Calculated properties

compound & space group & case & functional & remark & isotropic component of the ⁹¹Zr hyperfine tensor [MHz] \\
\hline
monoclinic zirconia & - & Sc(Zr)–Ta(Zr) pair, charge +1, spin 1/2, about C1 symmetry, nucleus: Zr with 7 O at 2.06 to 2.23 Å, 2.2 Å from the atom with the most spin & r2SCAN on HSE06 geometries & the isotropic part is numerically unsure by about 3 MHz; the isotropic part lacks core polarization; in a test radical the isotropic part was over 25% off the all-electron value & 9.09 \\
ordered Hf0.5Zr0.5O2 & Pc, #7 & La(Hf)–Si(Hf) pair, polar orthorhombic phase, Hf and Zr in alternate (001) planes, charge 0, spin 1/2, about C1 symmetry, nucleus: Zr with 7 O at 2.06 to 2.33 Å, 2.17 Å from the atom with the most spin & DD-PBE0 on HSE06 geometries & a lower, rearranged state exists; the isotropic part is numerically unsure by about 3 MHz; the isotropic part lacks core polarization & -0.13 \\
zircon (ZrSiO4) & - & point defect V(Zr), charge -1, spin 1/2, about C1 symmetry, nucleus: Zr with 8 O at 1.98 to 2.38 Å, 2.38 Å from the atom with the most spin & DD-PBE0 on HSE06 geometries & this charge is never the stable one; the state is in doubt; the isotropic part is numerically unsure by about 3 MHz; the isotropic part lacks core polarization & 7.37 \\